Calculated properties

## amorphous-phase HfO$_2$, reaction Hf-O + HF → Hf-F + H-O of one molecule with one Hf-O bond, one typical reaction site, bond length 2.17 Å, first shell of the attacked Hf: 7 O, of the leaving O: 4 Hf at 101°, 106° and 130° to the bond
r2SCAN on r2SCAN+rVV10 geometries results
remark: the same calculation in r2SCAN+rVV10 missed its lab check on reaction energies; a learned potential made the glass; other bonds change too; the search is unsure in glasses with a metal; the molecule splits at another bond first; the attacked bond doesn't fully break
reaction energy (from the free gas and the empty glass, negative if favourable): 0.17 eV

## Cu at the Σ3 (110) twist grain boundary in bcc Mo, 1.19 solute atoms per nm²
RPBE results
remark: the same calculation in r2SCAN missed its lab check
segregation energy from its most stable site in bulk Mo (negative if bound) (most stable site): -0.25 eV

## gas-phase reaction SiH3(SMe) → SiH3 + SMe
a collision-limit estimate on ωB97M(2)//PBE0-D3(BJ) results
remark: not checked against measurements
log10 of an upper bound on the high-pressure rate constant in s⁻¹ (200 °C): -21.0
log10 of an upper bound on the high-pressure rate constant in s⁻¹ (300 °C): -14.3
log10 of an upper bound on the high-pressure rate constant in s⁻¹ (400 °C): -9.5

## cubic carbon (Fd$\bar{3}$m), substitutional Ba dopant (BaC)
DD-RSH-CAM results
distance from the Ba atom to its nearest neighbour, C (charge +2): 2.07 Å
displacement of the Ba atom from the lattice site (charge +2): 0.06 Å
distance from the Ba atom to its nearest neighbour, C (charge +1): 1.93 Å
displacement of the Ba atom from the lattice site (charge +1): 0.29 Å
distance from the Ba atom to its nearest neighbour, C (charge 0): 1.91 Å
displacement of the Ba atom from the lattice site (charge 0): 0.33 Å

## clean Si(001)-(2×1) apart from the reaction site, reaction PH2* → PH* + H* (decomposition of an adsorbed fragment; the group's H moves to a surface Si atom that is two bonds from its site, and its P atom bonds to a surface Si atom that is two bonds from its site) at the two atoms of one dimer (Si-PH2 and Si-H), A = 2.36 nm² per surface cell
r2SCAN+rVV10 results
remark: not checked against measurements; a bare dimer is flat rather than buckled in some state
reaction energy (to the product, at the best site found): -0.64 eV

## RhSi (Pnma), randomly placed Rh vacancies, 3.0 per 100 lattice sites, or 6% of the Rh sites
GGA-PBEsol results
shortest distance from Rh to the nearest Rh: 2.82 Å
shortest distance from Rh to the nearest Si: 2.33 Å
shortest distance from Si to the nearest Si: 2.50 Å

## amorphous InGaZnO$_4$ quenched at 3 K/ps, O atom (neighbours Ga at 1.81 Å (which has 4 O), Ga at 1.85 Å (4 O), Zn at 1.95 Å (4 O)), pristine structure from quench run 4
r2SCAN ΔSCF results
remark: not checked against measurements; a learned potential made the glass
core-level O 1s binding-energy shift (relative to its element's mean in the defect-free film): -0.11 eV

## Rh(211) with adsorbed H$_2$
rev-vdW-DF2 results
remark: this method missed its lab check
adsorption energy (negative if bound): -0.59 eV

## reaction iPr-amd* → CH3CH(CH2)NC(CH3)NCH(CH3)CH3* + H* on Al-terminated θ-CuAl2(001), iPr-amd: N,N'-diisopropylacetamidinate
harmonic transition-state theory on rev-vdW-DF2 results
remark: this method missed its lab check on barriers
log10 of the forward rate constant in s⁻¹ (200 °C): -0.7
log10 of the forward rate constant in s⁻¹ (300 °C): 1.6
log10 of the forward rate constant in s⁻¹ (400 °C): 3.2
log10 of the backward rate constant in s⁻¹ (300 °C, per site at unit coverages): 2.8

## interstitial O at the asymmetric 52.2° grain boundary (3 -4 0)/(2 -11 10) (Σ75) in fcc Cu, site ranked 31 of 96 from the most stable by a learned potential, 1.04 solute atoms per nm²
r²SCAN results
remark: not checked against measurements
segregation energy from its most stable site in bulk Cu (negative if bound): -0.81 eV

## cubic boron nitride, interstitial P atom ($\mathrm{P_{i}}$), charge state +3, free-carrier scattering neglected, defect concentration 1 × 10²⁰ cm⁻³
r2SCAN + T-matrix and Boltzmann transport results
remark: this method missed its lab check on dopants that give free carriers; the defect's scattering is probably a little low
mean phonon-defect scattering rate (3 THz): 0.98 ns⁻¹
mean phonon-defect scattering rate (4 THz): 3.5 ns⁻¹
mean phonon-defect scattering rate (6 THz): 25 ns⁻¹
mean phonon-defect scattering rate (8 THz): 150 ns⁻¹
mean phonon-defect scattering rate (12 THz): 310 ns⁻¹
mean phonon-defect scattering rate (16 THz): 220 ns⁻¹

## H$_2$_ads → 2 H_ads on Ru(0001) (C$_2$H$_5$ precoverage = 5.9 nm⁻²), in-plane cell area 1.02 nm²
optB88-vdW//rev-vdW-DF2 results
remark: the same calculation in rev-vdW-DF2 missed its lab check on clean surfaces' barriers; getting through the layer probably has a higher barrier; no saddle, as the path falls straight to the products
energy of the proposed path's top above the separately adsorbed products: 0.93 eV
energy of the proposed path's top relative to the gas-phase reactant: -0.05 eV

## pair of neutral Be and Ag atoms in vacuum, lowest state found, E(AB) − E(A) − E(B)
scalar-relativistic MP2 results
remark: not checked against measurements
interaction energy (0.125 Å apart): 8637.3 eV
interaction energy (0.15 Å apart): 6267.2 eV
interaction energy (0.2 Å apart): 3708.8 eV
interaction energy (0.25 Å apart): 2386.2 eV
interaction energy (0.3 Å apart): 1581.1 eV
interaction energy (0.35 Å apart): 1077.3 eV

## TiSi (Pnma), randomly placed Si atoms on Ti sites, 12.0 per 100 lattice sites, or 24% of the Ti sites
r2SCAN on PBEsol geometries results
remark: the lattice partly rebuilt itself on relaxing
density of states at the Fermi level: 0.47 states/(eV atom)

## otherwise uncovered Si(001)-2×1 surface, one C atom buried just below the reacting site, reaction H* + H* → H2(g) (recombinative desorption) at the two atoms of one dimer (Si-H and Si-H), A = 2.36 nm² per surface cell
transition-state theory on RPBE//r2SCAN+rVV10 results
remark: r2SCAN+rVV10 missed its lab check on barriers; a lower path may exist
log10 of the rate constant of crossing the barrier in s⁻¹ (400 °C): -4.7
log10 of the rate constant of crossing the barrier in s⁻¹ (600 °C): -0.5
log10 of the rate constant of crossing the barrier in s⁻¹ (800 °C): 2.1
log10 of the rate constant of crossing the barrier in s⁻¹ (1000 °C): 3.9

## TiCl$_4$ on the Ge(100)-(2×1):H surface, one H on every dimer atom, non-dissociative adsorption, θ = 0.78 nm⁻²
ωB97M-V//r2SCAN+rVV10 results
remark: not checked against measurements
adsorption energy (negative if bound): -0.53 eV

## gas-phase oxidative addition MoHCp(CO)2 + SiH4 → MoH2(SiH3)Cp(CO)2
PBE0-D3(BJ)//ωB97X-D3(BJ) results
remark: the same calculation in ωB97M-V missed its lab check on transition metals' reaction enthalpies; the bond is only partly broken in the product
reaction enthalpy at 298 K: -155.8 kJ/mol

## rutile TiO$_2$ with 2 Ti replaced by Ga and 1 oxygen vacancy in a supercell of 8 formula units, lowest-energy site configuration examined, film of (110) orientation biaxially strained to +2%, P1 space group, axes as in ideal rutile with b ≥ a, single domain at 0 K with the cell held fixed
r2SCAN+rVV10 with PBEsol's Born charges and ε∞ results
remark: this method missed its lab check; for one orientation of the dopants; the cell is polar, so this may be a frozen ferroelectric's response; undoped rutile TiO2 comes out much too soft
lowest principal static permittivity: 40.0
middle principal static permittivity: 56.4
highest principal static permittivity: 72.7

## homogeneous gas reaction in which GaF$_3$ and TiCl$_4$ swap ligands to yield GaClF$_2$ and TiCl$_3$F
PBE0-D3(BJ)//ωB97X-D3(BJ) results
remark: not checked against measurements
reaction enthalpy at 298 K: -58.0 kJ/mol

## gaseous FeO2, name: iron dioxide
binary-encounter-Bethe (BEB) theory on Hartree-Fock orbitals with an ωB97M-V threshold results
remark: not checked against measurements; its ionization threshold is unsure; Hartree-Fock's electronic state may differ from DFT's; a ground state's spin is unsure
total electron-impact ionization cross section at 100 eV: 5.75 Å²
total electron-impact ionization cross section at 200 eV: 5.13 Å²
total electron-impact ionization cross section at 500 eV: 3.37 Å²
total electron-impact ionization cross section at 1000 eV: 2.15 Å²

## CH$_3$CCHCCH$_2$/ScSi(010) (Sc/Si-terminated, axis convention c < a < b)
rev-vdW-DF2 results
shortest bond from adsorbate C to surface Sc: 2.43 Å
shortest bond from adsorbate C to surface Si: 1.88 Å
longest C-C bond length within the adsorbate: 1.53 Å

## OH-terminated disordered RuO$_2$ layer on Ru(0001) at 3.8 OH/nm², modelling native ruthenium oxide, inhibitor layer of acetic acid (bound by AcOH + OH* → C2H3O2* + H2O), A = 1.57 nm² per cell
optB88-vdW//r2SCAN+rVV10 results
remark: r2SCAN+rVV10 missed its lab check on layers' densities and losses; its electronic state is in doubt; one patch of a glass that a learned potential made; sensitive to the site
saturation coverage (until sites run out or further molecules gain over 1.6 eV less than the first): 3.8 molecules per nm²

## wurtzite GaN with Be on 2.08% of the cation sites and O on 2.08% of the anion sites, stress-free, one quasi-random Ga47BeN47O cell
r2SCAN+rVV10 results
remark: this method missed its lab check
optical permittivity perpendicular to c: 5.33
optical permittivity along c: 5.48

## an isolated pair of neutral Ru and Re atoms, lowest electronic state found, spin-unrestricted
scalar-relativistic ωB97M-V results
remark: unlike r2SCAN's
net number of unpaired spins (1.8 Å apart): 1